the gas-phase reaction As(OiPr)3 → AsH(OiPr)2 + Me2CO was studied in ωB97M(2)//PBE0-D3(BJ) (remark: not checked against measurements), where its ΔH^‡(298 K), single step equals 207.1 kJ/mol.
the gas-phase reaction V(OEt)4 → VH(OEt)3 + MeCHO was studied in r2SCAN-D4//PBE0-D3(BJ) (remark: not checked against measurements; the saddle lies below the separated products), where its ΔH^‡(298 K), single step equals 193.5 kJ/mol.
Within r2SCAN-D4//PBE0-D3(BJ), the gas-phase reaction Hf(NEtMe)4 + NH3 → Hf(NH2)(NEtMe)3 + HNEtMe (remark: not checked against measurements; the barrier from the reactants' complex may be much higher) is found to have an apparent enthalpy barrier of the single step at 298 K, relative to infinitely separated reactants of 1.9 kJ/mol.
Within CCSD(T)//PBE0-D3(BJ), the gas-phase reaction MoCpEt(CO)3 + NH3 → MoCp(NH2)(CO)3 + C2H6 (remark: not checked against measurements; the barrier from the reactants' complex may be much higher) is found to have an apparent enthalpy barrier of the single step at 298 K, relative to infinitely separated reactants of 233.6 kJ/mol.